According to HSE06 hybrid DFT, the magnesium–lithium complex (Mg(Zn)–Li(Zn)) in IGZO (space group P2/m) (Ga and Zn ordered in rows, charge +1, spin 1, about Cs symmetry, nucleus: O with 1 Ga at 1.92 Å, 1 Li at 1.99 Å and 1 Zn at 2.04 Å, with the most spin, mean of 2 alike) has a ¹⁷O A_iso of -25.3 MHz, a uniaxial hyperfine constant b of the oxygen-17 nucleus (A∥ = a + 2b) of -63.6 MHz, an e²qQ/h for ¹⁷O of -13.8 MHz, an asymmetry parameter of the electric-field-gradient (EFG) tensor of 0.36, a net spin within the atom's Voronoi cell of 0.844 electrons and an integrated s spin density inside the atomic PAW sphere of 0.012 electrons.
At the harmonic transition-state theory on optB88-vdW//rev-vdW-DF2 level, the decomposition of surface-bound MoOCl4 to surface-bound MoCl4 and O on Mo(321) with 7.2 coadsorbed Cl atoms per nm² (surface cell area 1.11 nm²) (remark: the same calculation in rev-vdW-DF2 missed its lab check on clean surfaces' barriers; the layer rearranges into a higher form than its reference, and a lower one may exist; an adsorbed state may be short-lived; it may split as it lands; further bonds break past the saddle) shows a log10(k_rev/s⁻¹) at 300 °C, per site at unit coverages of -0.3.
At the DD-r2SCAN level, the lanthanum–lanthanum complex (La(Ca)–La(Ca)) in cubic calcium fluoride (lowest-energy configuration for each charge state) (remark: the spin is unsure; not checked against measurements) shows a (+/0) charge transition level above the VBM of 10.32 eV, a rate of change with pressure of ET − EV for the (+1/0) level of 14 meV/GPa and a pressure dependence of the (+1/0) level depth below EC, d(EC − ET)/dP of 57 meV/GPa.
According to r2SCAN meta-GGA, the nitrogen–lanthanum complex (N(O)–La(Hf)) in hafnia (space group Pca2_1) (charge +1, at a 3-fold site of O, C1 symmetry, local vibrational mode: the only one, mainly a stretch of O-N) (remark: its lab check passed, but had no case like this) has a harmonic vibrational frequency of 1010 1/cm, a harmonic vibrational frequency with the defect's ¹⁴N replaced by ¹⁵N of 992 1/cm and a harmonic vibrational frequency with ¹⁸O substituted for ¹⁶O at an O site 1.39 Å from the defect N atom of 985 1/cm.
According to rev-vdW-DF2//r2SCAN+rVV10, the etch step (*NH)(*O)Si(OH)2 + H2O(g) → (*O)Si(OH)3 + *NH2 (H2O breaking the Si-N back bond; once the site has reacted with 1 H2O) on non-crystalline Si2N2O with functional groups at areal densities of 1.7 nm⁻² (NH2), 3.4 nm⁻² (OH) and 3.4 nm⁻² (NH) (four-coordinate Si site, Si-O = 1.62/1.63/1.66 Å and Si-N = 1.71 Å in the initial state, 1.71 Å bond dissociates, 1.18 nm² periodic cell) (remark: not checked against measurements; one patch of a glass that a learned potential made; one site of one small amorphous model; the surface is metastable, as it has a lower form) has an E_ads of the reactant (negative if bound) of -0.73 eV and a product energy relative to the separated reactants at the best site found of 0.74 eV.
At the r2SCAN + T-matrix and Boltzmann transport level, a tin dopant on a selenium site in zinc-blende ZnSe (charge q = 0, 2S = 2, n_def = 1×10²⁰ cm⁻³) (remark: this method missed its lab check; leaves out scattering by the defect's spin or reorientation; rough, as its electronic state depends on the k-points; rough, as a distortion around the defect is nearly unstable) shows an average phonon-defect scattering rate at 0.5 THz due to force-constant changes only of 40 ns⁻¹, an average phonon-defect scattering rate at 1 THz due to force-constant changes only of 81 ns⁻¹, an average phonon-defect scattering rate at 1.5 THz due to force-constant changes only of 54 ns⁻¹, an average phonon-defect scattering rate at 2 THz due to force-constant changes only of 64 ns⁻¹ and an average phonon-defect scattering rate at 3 THz due to force-constant changes only of 47 ns⁻¹.
At the rev-vdW-DF2 level, the band of the C-O stretch of CO bonded to Ni (one mode per cell) at the reacting site after the step Ni(CO)4 → Ni(CO)3* + CO* on clean Ru(0001) surface (cell area 1.0 nm²) (remark: such values missed their lab check in r2SCAN+rVV10; the product may have lower forms) shows a harmonic frequency of 2052 1/cm.
At the PBEsol on HSE06 geometries level, a Ga dangling bond (backed by three N) (charge 0; spin moment 1 μB; 0.5 Å into the Al0.25Ga0.75N from the interface at the metal face (0001) of Al0.25Ga0.75N; nearest its centre are Ga at 0.0 Å, N at 2.0 Å and N at 2.0 Å) in a stack of SiO2 on polar Al0.25Ga0.75N surfaces (remark: atoms' shifts narrowly missed their lab check; one small model of the interface) shows a change in initial-state Ga 2p binding energy caused by the defect at one atom 0.0 Å from its centre of 0.27 eV, a defect-induced N 1s XPS binding energy shift in the initial-state approximation, averaged over the 2 atoms forming the lower-valued of 2 sets located 2.0 Å from the center of the defect of 0.03 eV, a defect-induced N 1s BE shift without final-state effects (one atom 2.0 Å from the defect center, higher signed value of the 2 site types there) of 0.11 eV, a change in initial-state O 1s binding energy caused by the defect at one atom 3.1 Å from its centre of 0.13 eV, a change in initial-state Al 2p binding energy caused by the defect at one atom 3.2 Å from its centre of -0.02 eV and a defect-induced ΔEB(Ga 2p) (initial state, averaged over 3 atoms 3.2 Å from the defect center) of 0.02 eV.
According to r2SCAN meta-GGA, cadmium diffusing by the vacancy mechanism in trinickel silicide (space group Pm-3m) (substitutional on the Ni site, paired with a Ni vacancy, chemical potentials limited by the elemental phases or spontaneous vacancy formation, competing compounds neglected) (remark: this method missed its lab check; an upper bound; diffusion in real samples may be far faster) has an activation energy for diffusion including vacancy formation in the nickel-rich limit of 2.40 eV and an activation energy for diffusion including vacancy formation in the silicon-rich limit of 1.82 eV.
According to DFT (PBEsol), silica (space group P4_12_12) (α-cristobalite structure, tension along [100] under uniaxial stress) (remark: not checked against measurements; the structure may change to another form before the highest stress; the crystal gives way abruptly) has a nominal tensile strain at the stress maximum of 36.9 %.
At the HSE06 hybrid DFT level, a strontium dopant on an aluminum site in CuAu-ordered Ga0.5Al0.5As (space group P-4m2) (alloy with an ordered atomic arrangement) (remark: not checked against measurements) shows a zero-phonon energy for electron capture at a centre of charge 0 of 1.25 eV, an E_rel (e⁻ capture at q = 0) of 0.26 eV, a mean phonon energy of the q → q − 1 electron-capture transition with q = 0 of 20 meV, a classical energy barrier to non-radiative electron capture by the defect in charge state 0 of 0.91 eV, an Eem (radiative e⁻ capture, initial charge 0) of 0.98 eV and a luminescence band width at 300 K for capture of an electron by the defect with charge 0 of 0.28 eV.
At the HSE06 hybrid DFT level, Y on La's site next to interstitial H in hexagonal La2O3 (space group P-3m1) (charge 0, spin 1/2, about Cs symmetry, nucleus: La with 7 O at 2.35 to 2.74 Å, 4.81 Å from the atom with the most spin, mean of 2 alike) (remark: this charge is never the stable one; the isotropic part lacks core polarization) shows a smallest-magnitude principal value of the HFC tensor A(¹³⁹La) of 18.4 MHz, a ¹³⁹La A-tensor principal component (intermediate in magnitude) of 18.5 MHz and an eigenvalue of the ¹³⁹La hyperfine interaction tensor with the largest absolute value of 29.2 MHz.
At the r2SCAN on HSE06 geometries level, Zn on C's site in C (space group Fd-3m) (charge -1, spin 1/2, about C3v symmetry, nucleus: C with 3 C at 1.49 to 1.51 Å and 1 Zn at 1.78 Å, 2.93 Å from the atom with the most spin, mean of 3 alike) shows a net spin within the atom's Voronoi cell of 0.047 electrons.
According to r2SCAN+rVV10 + harmonic transition-state theory on rescaled r2SCAN geometries and vibrations, diffusion of interstitial bromine in dititanium nitride (space group P4_2/mnm) (parallel to [001] (fastest direction), Br2 pressure of 1 bar, dilute-solution approximation, ignoring compound precipitation) (remark: not checked against measurements; the small cell strains the saddle, raising its energy; one saddle of the network is mostly a move of host atoms, with an assumed prefactor; rough, as the barrier is comparable to kT) has a common logarithm of the permeability coefficient in atoms per metre per second at 100 °C of -34.2, a common logarithm of the permeability coefficient in atoms per metre per second at 400 °C of -11.5 and a common logarithm of the permeability coefficient in atoms per metre per second at 800 °C of -0.9.
According to r2SCAN meta-GGA, an O atom (bonded to 2 Ga and 2 Zn; 2.78 Å from the defect) at interstitial H (charge -1; as H on metal; nearest metals Ga at 1.5 Å, Ga at 2.5 Å, Ga at 2.8 Å, Ga at 3.0 Å and Ga at 3.1 Å) in amorphous GaZnO_x (Ga/Zn = 2/1) (remark: not checked against measurements; a learned potential made the glass; usually not the lowest form at this charge; without the cell's charged background, about 0.2 eV higher per unit of positive charge; with the core hole its sign may differ) has an O 1s binding energy shift without final-state effects, relative to the O average in the defect-free film of 0.24 eV and an initial-state O 1s core-level shift (CLS) from the same atom's binding energy in the pristine structure of -0.04 eV.
According to HSE06 ΔSCF on r2SCAN+rVV10 geometries, a C atom (in C3H9Si; bonded to 3 H and Si; one of 3 alike) of reacted SiHMe3 (split into C3H9Si (on O) and H (on Ga)) on bare β-Ga2O3(010) (coverage 0.73 per nm²) (remark: its lab check passed, but had no case like this; the surface is metastable, as it has a lower form; other products may be lower) has a C 1s BE (vs. E_vac of the adsorbate-free surface, one-point calibration to experiment) of 289.79 eV.
At the RPBE//rev-vdW-DF2 level, SiH4 adsorbed on Ni-terminated δ-Ni2Si(100) (axes b < a < c) precovered with 2.9 PF3 per nm² (surface cell area 1.05 nm²) (remark: the same calculation in rev-vdW-DF2 missed its lab check on clean surfaces) shows an adsorption energy E_ads (negative = bound) of -0.87 eV and a ΔE_ads relative to the clean surface (positive = weaker adsorption) of 0.23 eV.
According to HSE06-D3(BJ)//r2SCAN+rVV10, the reaction Zn(dmae)* + F* → Zn vacancy + ZnF(dmae)(g) (dmae = 2-dimethylaminoethoxide) at a top Zn atom (originally bonded to 5 F) on ZnF2(110) (1.65 nm² cell) (remark: not checked against measurements) has a desorption energy of the volatile etch product of 4.37 eV.
At the optB88-vdW on rev-vdW-DF2 geometries level, an ordered monolayer of the carboxylic acid C7HF5O2 (R-COOH → RCOO* + ½ H2, R = pentafluorophenyl) on bare Cu(100) surface (Γ = 3.94 molecules nm⁻², 2/cell) (remark: not checked against measurements; noisy by about 0.05 eV) shows a work function Φ of the uncoated substrate of 4.83 eV.
According to r2SCAN-D4//ωB97X-D3(BJ), the gas-phase dissociative ionization e⁻ + PdCpH → PdCp + H⁺ + 2 e⁻ (remark: not checked against measurements; a structure keeps a stray imaginary mode) has a reaction threshold energy from thermochemistry at 0 K of 16.24 eV.
According to optB88-vdW//rev-vdW-DF2, SiH3N(CH3)2* dissociation into SiH2N(CH3)2* and H* on Si-terminated Mo3Si(110) with 5.9 preadsorbed I atoms per nm² (surface cell area 1.35 nm²) (remark: the same calculation in rev-vdW-DF2 missed its lab check on clean surfaces' barriers; the layer rearranges into a higher form than its reference, and a lower one may exist; getting through the layer probably has a higher barrier) has an activation energy from the adsorbed reactant of 1.23 eV and a transition-state energy relative to the gas-phase reactant of 0.72 eV.
According to r2SCAN meta-GGA, a rhodium dopant on a silicon site in silicon carbodiimide nitride (space group Aea2) has a d_min(Rh–N), q = +2 of 1.85 Å, a distance of the Rh atom from the lattice site, charge +2 of 0.20 Å, a d_min(Rh–N), q = +1 of 1.86 Å, a distance of the Rh atom from the lattice site, charge +1 of 0.25 Å, a d_min(Rh–N), q = 0 of 1.95 Å and a distance of the Rh atom from the lattice site, charge 0 of 0.33 Å.
At the r2SCAN meta-GGA level, solute Co atoms in rhodium silicide (space group Pnma) (rich limits from the elemental reference phases or the onset of spontaneous vacancy formation, neglecting secondary compound phases) (remark: this method missed its lab check) shows a Q (V_Si mechanism, equilibrium, Rh-rich, from the most stable site) of 1.87 eV and a Si-rich equilibrium activation enthalpy of diffusion via V_Si, with its most stable site as the zero of energy of 6.94 eV.
At the r2SCAN+rVV10 level, aniline adsorbed on Ge(111), with one H on each top Ge atom (not dissociated, surface concentration 0.80E14 cm-2) (remark: not checked against measurements) shows an adsorption energy (negative if bound) of -0.40 eV.